First-principles data

amorphous In-Ga-Zn oxide (In:Ga:Zn = 1:3:6), O atom (neighbours Ga at 1.86 Å (which has 4 O), Zn at 2.02 Å (4 O), Zn at 2.03 Å (4 O), Zn at 2.11 Å (4 O)), defect-free, quenched sample 8, 1 eV broadening, energy scale calibrated to ZnO's measured peak
functional: r2SCAN with half a core hole
remark: such values missed their lab check; a learned potential made the glass
O K-edge absorption threshold (taken at a cross-section of 0.25 Mb): 532.67 eV
O K-edge XAS centroid (528–548 eV): 538.88 eV
photon energy of the 1st of 4 absorption maxima at the oxygen K edge: 534.8 eV
energy position of oxygen K-edge XANES peak 2 of 4: 536.8 eV
O K-edge XANES peak position (peak 3 of 4): 541.9 eV
energy of the 4th of 4 peaks in the oxygen K-edge X-ray absorption spectrum: 545.2 eV

α-quartz silica (P3_221), S_O–Mg_Si pair, lowest-energy configuration for each charge state
functional: DFT-HSE06
remark: not checked against measurements
lowest diagonal component of the elastic dipole tensor in its principal axes, for charge state -2 and a Fermi level at the valence band edge (positive if it swells the crystal): 2.4 eV
intermediate principal double-force moment of the defect (elastic dipole, positive = expansive), charge -2, Fermi level at the top of the valence band: 5.4 eV
highest principal component of the elastic dipole tensor, P_max (charge state -2, Fermi level at the valence band maximum, positive for expansion of the host): 14.2 eV

bare CoSi2(111), ending in a Si-Co-Si trilayer, surface Si atom (bonded to 3 Co and 3 Si, and to I of the adsorbate; 0.1 Å below the adsorbate-free surface's top heavy atom; one of 2 alike) beside reacted SiI4 (split into I2Si (on Co and Si) and 2 × I (on Co and Si)), coverage 0.91 per nm²
functional: r2SCAN+rVV10
remark: other products may be lower
d_min(Si–Co): 2.19 Å
longest Si-Co bond distance: 2.30 Å
minimum Si–Si bond length: 2.56 Å
longest Si-Si bond distance: 2.59 Å
r(Si_surf–I_ads): 2.63 Å

interstitial O near the interface of SiO2 on 4H-SiC(11-20), 1.4 Å into the 4H-SiC from interface 1, bonded to 2 Si at charge +2, bonded to 3 Si at charge -2
functional: DFT-HSE06
remark: one site in one model; its rebonding leaves an atom further out short of a bond; the defect moves or rebonds away from this site
total spin magnetic moment (q = +2): 0.00 Bohr magnetons
shortest bond length of the O atom, to Si, charge state +2: 1.606 Å
IAO charge of the O atom, charge state +2: -0.92 e

gaseous ScH(OiPr)2⁻, doublet, anion of: hydridodiisopropoxoscandium
functional: ωB97X-D3(BJ)
zero point energy (ZPE): 5.427 eV

additional Mn atom in porous low-k organosilicate (SiCOH) containing two CH3 groups for every three Si, charge q = +1, E_F − E_VBM = E_g/2, mean of the per-cell minimum-energy sites
functional: DFT-r2SCAN
remark: not checked against measurements; the glass is a bond-switching model
incorporation energy with respect to bulk Mn: 2.30 eV
solution energy with a gas-phase Mn atom as reference: -0.93 eV

OH/H-terminated Si(100)-(2×1) (one of each per dimer, all OH on the same side of the dimer row), reacted SnCl4 (split into Cl3Sn (on Si) and Cl (on Si)), θ = 0.85 nm⁻²
functional: r2SCAN on r2SCAN+rVV10 geometries
remark: the surface is metastable, as it has a lower form; other products may be lower
vacuum-level shift upon adsorption (vs. the adsorbate-free surface): 0.96 eV

perovskite-type BaTiO3 in which lanthanum replaces 4 of the barium atoms and gallium replaces 4 of the titanium atoms in 8 formula units, one SQS, stress-free, space group Cc, pseudocubic axes a ≤ b ≤ c, single domain at 0 K and fixed strain
functional: r2SCAN+rVV10 with PBEsol's Born charges and ε∞
remark: this method missed its lab check
mean zero-frequency dielectric permittivity ε(0): 75.5
static relative permittivity along the a axis: 79.4
zero-frequency dielectric constant for E ∥ b: 79.4
static permittivity ε_c: 67.7

cubic Ga3AlP4 (P-43m), Ta_i defect, atomically ordered alloy
functional: DFT-HSE06
remark: a lower state may be missing; this method missed its lab check
highest stable charge state: 2 e
lowest thermodynamically stable charge state: -1 e

reaction Ni(acac)2* → Ni(acac)* + acac* on Al/Ni-terminated NiAl(110) precovered with 4.9 C2H5 per nm², 1.64 nm² cell, acac: acetylacetonate
functional: rev-vdW-DF2
remark: this method missed its lab check on clean surfaces' barriers; the layer rearranges into a higher form than its reference, and a lower one may exist; getting through the layer probably has a higher barrier; DFT didn't follow the whole path
activation energy (E_a) relative to the adsorbed reactant state: 0.37 eV
E_TS relative to the gas-phase reactant: -0.38 eV

bare MgO(100), ligand transfer O* + CH3COCl → O-CO(CH3)* + Cl*, which hands Cl to a top Mg atom (originally bonded to 5 O), 1.41 nm² cell
functional: r2SCAN+rVV10
remark: not checked against measurements
E(TS) − E(adsorbed state): 0.10 eV
energy of the transition state relative to the isolated reactants: -0.46 eV
activation energy of the reverse reaction: 1.02 eV
effective activation energy E_a,eff (largest uphill climb from any state to a later one): 0.10 eV

pristine InP(110), band of the Hf-Cl stretch of Cl bonded to Hf (one mode per cell) at the reacting site after the step HfCl4 → HfCl3* + Cl*, cell covering 1.5 square nanometres
functional: rev-vdW-DF2
remark: the product may have lower forms
ν̃_harm: 397 cm^-1

rutile germania, V_O–V_O pair, charge +1, spin 1/2, about C2h symmetry, nucleus: Ge with 4 O at 1.86 to 1.97 Å, with the most spin, mean of 2 alike
functional: DD-PBE0 on HSE06 geometries
remark: the isotropic part lacks core polarization
⁷³Ge Fermi contact hyperfine interaction: -587 MHz
anisotropic ⁷³Ge hyperfine coupling constant b (A∥ = a + 2b): -7.55 MHz

amorphous In-Ga-Zn oxide (In:Ga:Zn = 1:1:2), Ga atom (bonded to 4 O; 3.43 Å from the defect) at an O vacancy with one H 4.8 Å away (charge -1; as H on metal; the missing O was bonded to 1 In and 2 Zn; the metals nearest to the vacant site are In at 1.4 Å, Zn at 2.0 Å, Zn at 2.5 Å, Zn at 3.1 Å and Zn at 3.3 Å)
functional: LAK on r2SCAN geometries
remark: such values missed their lab check; a learned potential made the glass; metals trap two of the electrons, and in HSE06 such forms are almost never as stable as charge +1
⁷¹Ga quadrupole coupling C_Q (eQV_zz/h): 11.0 MHz

SiO2/GaN (polar faces), N atom (bonded to 4 Ga at 1.96 to 2.00 Å; 2.9 Å from the defect's centre; 1.6 Å into the GaN from the interface at the Ga face (0001) of GaN) at an N vacancy (charge -1; 3.9 Å into the GaN from the interface at the Ga face (0001) of GaN) in a stack
functional: HSE06 ΔSCF
remark: atoms' shifts narrowly missed their lab check; one small model of the interface
N 1s binding energy shift with respect to the same atom without the defect: -0.49 eV

Ru2Al3 (I4/mmm), Li on Ru's site
functional: DFT-r2SCAN
remark: not checked against measurements
Li impurity formation energy, referenced to bulk Li and bulk Ru: 1.59 eV

amorphous InZnO_x (In/Zn = 2/1), Zn atom (bonded to 4 O at 1.97 to 2.04 Å), quenched structure 7, no defects
functional: LAK on r2SCAN geometries
remark: such values missed their lab check; a learned potential made the glass
nuclear quadrupole coupling constant C_Q of ⁶⁷Zn: 14.3 MHz

HZO (HfZrO4) (Cmmm), P_O defect, at the 4g position coordinated by 1 Hf and 2 Zr atoms, mean bond length 2.10 Å, optimal growth conditions for incorporation, with P and O chemical potentials of 0 and -3.99 eV referenced to the pure elements
functional: r2SCAN with HSE06 band edges
remark: an unsure finite-size correction; the host itself is unstable; the chemical potentials are unsure; not checked against measurements
E_f(q = +7, E_F = E_VBM): -15.69 eV

pristine Co(0001), surface Co atom (bonded to 9 Co, and to C of the adsorbate; level with the adsorbate-free surface's top heavy atom) beside intact adsorbed PhSH, θ = 1.19 nm⁻²
functional: r2SCAN ΔSCF on r2SCAN+rVV10 geometries
remark: its lab check passed, but had no case like this; at best metastable, as a reacted form is lower; about the mean of a spin-split line
ΔBE(Co 2p3/2) vs. the substrate peak: -0.11 eV
ΔBE_initial(Co 2p3/2) vs. substrate peak: -0.08 eV
ΔBE_final(Co 2p3/2) vs. substrate peak: -0.03 eV

amorphous InGaO_x (In/Ga = 1/2), Ga atom (bonded to 6 O; 3.99 Å from the defect) at interstitial H (charge -1; as H on metal; nearest metals Ga at 1.5 Å, Ga at 1.9 Å, Ga at 2.8 Å, In at 3.0 Å and Ga at 3.1 Å)
functional: DFT-r2SCAN
remark: such values missed their lab check; a learned potential made the glass; usually not the lowest form at this charge
⁷¹Ga quadrupole coupling C_Q (eQV_zz/h): -23.7 MHz
asymmetry parameter η of the electric field gradient tensor: 0.28

β-silicon nitride, Hf_Si–Hf_Si pair, charge -1, spin 1/2, about C1 symmetry, nucleus: Si with 4 N at 1.67 to 1.76 Å, 2.99 Å from the atom with the most spin
functional: DD-PBE0 on HSE06 geometries
spin density integrated over the atom's Voronoi cell: 0.007 electrons

Ti(cyclo[CCHCHCHCHCH])(C6H6) adsorbed on Si/Ti-terminated Ti5Si3(0001)
functional: rev-vdW-DF2
remark: this method missed its lab check; the program warned about an electronic state
formation energy referenced to solid Ti and gas-phase CH4 and H2: 8.76 eV

CdF2(111) slab, reaction Cd* + 2 F* + 2 SiI4(g) → Cd vacancy + CdI2(g) + 2 SiFI3(g) at a top Cd atom (originally bonded to 7 F), simulation cell with a 1.50 nm² cross-section parallel to the surface
functional: rev-vdW-DF2//r2SCAN+rVV10
remark: r2SCAN+rVV10 missed its lab check on which materials etch
overall reaction energy, normalised to the number of atoms removed: 0.44 eV

HBr-mediated Zn–Te bond scission in the ZnTe model cluster Zn(OH)(H2O)2-TeH in water, 1 M pre-complexed etchant, +3 explicit H2O, new metal-ligand bond forms first
functional: PBE0-D3(BJ)/SMD//B3LYP-D4
remark: this method missed its lab check; the metal has fewer neighbors than in many solids, so may react far more easily than its film; the metal may hold too few waters; ωB97M-V's barriers on metals are below measured ones
ΔG‡ at 25 °C (maximum rise in G from the reactants or any prior minimum): 55.1 kJ mol⁻¹
log10 of the pseudo-first-order Eyring rate constant per bond in s⁻¹ at 25 °C and 1 mol/L preassociated etchant: 3.1